Within r²SCAN, Mo2MnB2 (P4/mbm) is found to have a ΔEf of -0.50 eV atom⁻¹.
Within r²SCAN, Y2CrSbO7 (Imma) is found to have a ΔEf of -2.90 eV atom⁻¹.
Sc4Sn3 (I-43d) was studied in GGA-PBEsol, where its ΔEf equals -0.70 eV atom⁻¹.
Pb2Tb2O7 (Fd-3m) was studied in r²SCAN, where its ΔEf equals -2.33 eV atom⁻¹.
Zr2SbAs (R3m) was studied in r²SCAN, where its ΔEf equals -1.09 eV atom⁻¹.
Within HSE, stannite Cu2BeSnS4 is found to have a ΔEf of -0.62 eV atom⁻¹.
Within r2SCAN+rVV10, Tl4Nb4O13 (R3m) is found to have a ΔEf of -2.25 eV atom⁻¹.
Within r²SCAN, Ta6C3N (R3) is found to have a ΔEf of -0.76 eV atom⁻¹.
CdAlSbS (Pca21) was studied in r2SCAN+rVV10, where its ΔEf equals -0.55 eV atom⁻¹.
Within r2SCAN+rVV10, Ge3Te4 (P212121) is found to have a ΔEf of 0.01 eV atom⁻¹.
alpha-MoSi2 was studied in r²SCAN, where its ΔEf equals -0.47 eV atom⁻¹. In the lab, it shows a formation enthalpy of -131.9 kJ/mol (298 K).
Within r2SCAN+rVV10, In2Ga4O9 (P-3c1) is found to have a ΔEf of -2.03 eV atom⁻¹.